| crystal | symmetry | system | method | remark | result |
|---|---|---|---|---|---|
| 3C-SiC | F-43m | Zr on C's site, with the pure elements as reservoirs | r2SCAN with HSE06 band edges | not converged with the cell's size; not checked against measurements | formation energy (EF = Eg/2) 8.29 eV; preferred defect charge q with the electron chemical potential at mid-gap 2 e |
| GeSi3 | P-4m2 | interstitial Li, an ordered alloy, with the pure elements as reservoirs | HSE06 | a lower state may be missing; not checked against measurements | formation energy (EF = Eg/2) -0.08 eV; preferred defect charge q with the electron chemical potential at mid-gap 1 e; defect formation energy at the valence band maximum (q = +1) -0.55 eV |
| 2H-WS2 | P63/mmc | interstitial Au, with the pure elements as reservoirs | HSE06 | a lower state may be missing; not checked against measurements | formation energy (EF = Eg/2) 3.11 eV; preferred defect charge q with the electron chemical potential at mid-gap 1 e; defect formation energy at the valence band maximum (q = +1) 2.31 eV; defect formation energy at the valence band maximum (q = 0) 3.65 eV; defect formation energy at the valence band maximum (q = -1) 4.99 eV |
| diamond (C) | - | Ba_C, chemical potentials referenced to the elemental phases | r2SCAN with HSE06 band edges | not converged with the cell's size; not checked against measurements | formation energy (EF = Eg/2) 24.33 eV; preferred defect charge q with the electron chemical potential at mid-gap 0.00 e |